Calculated properties

LAK predicts that a P substitutional on C (P_C) (site 2 of 2) in Ta4AlC3 MAX phase (x_P = 16.7%) has a density of electronic states g(E) within roughly 0.4 eV on either side of the Fermi level of 0.308 states/eV per atom.